Calculated properties

clean surface of InGaZnO₄ in the amorphous phase, O atom (bonded to H and C; donating an H bond to O) of intact adsorbed HCOOH, adsorbed at a surface density of 0.86 × 10¹⁴ per cm²
functional: HSE06 ΔSCF on r2SCAN+rVV10 geometries
remark: not checked against measurements; one small patch, and a learned potential made the glass; at best metastable, as a reacted form is lower
O 1s binding energy shift relative to O bonded to H and C in gas-phase HCOOH: -0.91 eV

amorphous indium gallium oxide with an atomic In:Ga ratio of 1:5, Ga atom (bonded to 5 O; 2.47 Å from the defect) at interstitial H (charge -1; as H on metal; nearest metals Ga at 1.7 Å, In at 2.3 Å, Ga at 2.5 Å, In at 2.8 Å and In at 3.1 Å)
functional: HSE06 on r2SCAN geometries
remark: such values missed their lab check; a learned potential made the glass; usually not the lowest form at this charge
⁷¹Ga quadrupole coupling constant (C_Q): -14.0 MHz

regular Al-O bond near the interface of Al2O3 on GaN(0001), 1.6 Å into the amorphous Al2O3 from interface 1, the Ga face, (0001), of GaN against Al2O3, total charge 0, reaction: Al-O + H2O → Al-OH + H-O
functional: r²SCAN
remark: one path at one site in one model; the bonds that change differ from those named; not checked against measurements
reaction energy: 0.52 eV

a-Si₃N₄ with an areal density of 4.3 per nm² for NH₂ and 4.3 per nm² for NH, (2,4-dimethylpentadienyl)(ethylcyclopentadienyl)ruthenium adsorbed, supercell area of 1.16 nm²
functional: optB88-vdW//r2SCAN+rVV10
remark: not checked against measurements; one patch of a glass that a learned potential made; the slab has a lower form
E_ads of the molecule (negative = bound): -1.12 eV

amorphous SiO₂ (densified), one NO molecule, site of lowest insertion energy in one supercell, nearest atom of the unperturbed glass 2.96 Å from its center, tightest contact N–O 2.88 Å
functional: PBE0-D3(BJ) on r2SCAN+rVV10 geometries
remark: not checked against measurements; the glass is a bond-switching model; the search can miss sites where the gas takes an electron or reacts
gas insertion energy E_ins (w.r.t. the free gas, negative for binding): -0.24 eV

rutile-phase TiO₂ containing 1 La in place of Ti and 1 F in place of O per 16 formula units, space group Cm, lowest-energy configuration sampled, fully relaxed at zero pressure, a ≤ b in the parent rutile frame
functional: PBEsol on r2SCAN+rVV10 geometries
remark: not checked against measurements; the rutile cell is partly reconstructed; the rutile cell can't hold a distortion that may lower it
mean Born effective charge Z*aa of Ti: 5.80 e
bb component of the Born effective charge tensor averaged over Ti sites: 5.87 e
⟨Z*cc⟩ of Ti: 7.00 e
mean Born effective charge Z*aa of La: 3.98 e
bb component of the Born effective charge tensor averaged over La sites: 4.38 e
⟨Z*cc⟩ of La: 5.52 e

bare Si(100), with buckled dimers (p(2×2)), N atom (in C3H8N; bonded to 2 C, and to Si of the surface) of the adsorbed product of the step Hf(NEtMe)4 → Hf(NEtMe)3* + NEtMe*, coverage 0.85 per nm²
functional: HSE06 ΔSCF on r2SCAN+rVV10 geometries
remark: not checked against measurements; the product may have lower forms
XPS chemical shift of N 1s referenced to N bonded to 2 C and one Hf in TEMAHf vapor: 0.16 eV

YF₃(010) surface, reaction YH* + F* + SiH4(g) → YH2* + SiH3F(g) at a top Y atom (originally bonded to 8 F), cell area 1.66 nm²
functional: r2SCAN+rVV10
remark: not checked against measurements
ligand uptake energy (negative = exothermic): 1.30 eV

zinc-blende InP (F-43m), Si on In's site, with the pure elements as reservoirs
functional: r2SCAN+rVV10 with HSE06 band edges
remark: not checked against measurements
E_form (EF at midgap): 0.49 eV
most stable charge state with the Fermi level at midgap: 1 e

a-SiOₓ with x = 1.75 and one extra Al atom, defect charge +2, EF at mid-gap, mean over cells (lowest-energy site in each)
functional: r2SCAN+rVV10 on r2SCAN geometries
remark: not checked against measurements; the glass is a bond-switching model
solution energy with respect to elemental bulk Al: 4.06 eV
insertion energy relative to an isolated Al atom: 0.33 eV

amorphous fluorinated silicon oxide (SiOF) with 7 at.% fluorine (simulation cell Si₃₆F₈O₆₈), reaction Si-F + NH3 → Si-NH2 + HF of one molecule with one Si-F bond, for the bond that gave the lowest TS in the search
functional: rev-vdW-DF2 on r2SCAN+rVV10 geometries
remark: barely checked against measurements; the glass is a bond-switching model; probably about 0.2 eV too low, to judge by coupled cluster on molecules
activation barrier ΔE‡ referenced to the molecule's most stable precursor state at the bond: 0.53 eV

Ru (0001), bare, bis(ethylcyclopentadienyl)ruthenium adsorbed on a full inhibitor layer of butanal (bound by butanal → C4H7O* + ½ H2; 3.8 per nm²), less one molecule per cell,, supercell area of 1.57 nm²
functional: optB88-vdW//r2SCAN+rVV10
remark: not checked against measurements; the inhibitors move aside, over an unknown barrier
E_ads of the molecule (negative = bound): -1.19 eV

the reaction Al(CH3CH(CH2)CH3)2(Me-amd)* → Al(CH3CH(CH2)CH3)(Me-amd)* + CH3CH(CH2)CH3* on Al/Sc-terminated Al3Sc(111), Me-amd: N,N'-dimethylacetamidinate
functional: rev-vdW-DF2
remark: this method puts whole depositions too far uphill
ΔEr (each adsorbed species calculated separately): -0.35 eV

F on O's site in amorphous In-Zn oxide (In:Zn = 2:1), at an O site originally bonded to In at 2.05 Å, In at 2.11 Å, In at 2.13 Å
functional: HSE
remark: a learned potential made the glass; not checked against measurements; one site in one model
energy change on filling the oxygen vacancy from ½F₂ (charge 0 before and +1 after, Fermi level at the conduction band edge, negative if favourable): -4.40 eV
energy change on filling the oxygen vacancy from ½F₂ (charge +2 before and +1 after, Fermi level at the conduction band edge, negative if favourable): -4.06 eV

CF4 adsorbed on Rh(211)
functional: detailed balance with unit sticking on r2SCAN+rVV10//rev-vdW-DF2
remark: the same calculation in rev-vdW-DF2 missed its lab check on binding energies; the slab's lower magnetic state isn't used
log10 k_des (s⁻¹) at 200 °C: 12.1
log10 k_des (s⁻¹) at 300 °C: 12.4
log10 k_des (s⁻¹) at 400 °C: 12.6

the gas-phase reaction AlMe2(NiPr2) → AlHMe2 + iPrN=CMe2
functional: PBE0-D3(BJ)
remark: not checked against measurements; the saddle lies below the separated products
one-step enthalpic barrier at 298 K: 122.7 kJ/mol
entropy of activation at 298 K and 1 bar (one step): -8 J/(mol K)